First-principles data

Si: silicon with 2 P added and 1 Si removed, structure d5fa45 by PBEsol → energy relative to the starting structure 0.19 eV